First-principles data

[r2SCAN+rVV10] SiOCH, modeled as methylated amorphous SiO2 with 2.8 Si-CH3 and 1.4 OH per nm², reaction OH* + HexSH → C6H13S* + H2O (HexSH = hexanethiol), 1.45 nm² cell (remark: one patch of a glass that a learned potential made; the slab may have a lower form): length of the new Si-S bond in the product = 2.11 Å
[r2SCAN+rVV10] NH2/NH-terminated amorphous Si3N4 (4.3 NH2/nm², 4.3 NH/nm²), reaction NH2* + HexSH → C6H13S* + NH3 (HexSH = hexanethiol), 1.16 nm² cell (remark: its edge-sharing tetrahedra may be unusually reactive; one patch of a glass that a learned potential made; the slab has a lower form): length of the new Si-S bond in the product = 2.16 Å
[r2SCAN+rVV10] Si(100)-(2×1), with one OH and one H on each dimer, and every OH on the same side of the row, reaction OH* + BuSH → SBu* + H2O (BuSH = butanethiol), 1.18 nm² cell: length of the new Si-S bond in the product = 2.17 Å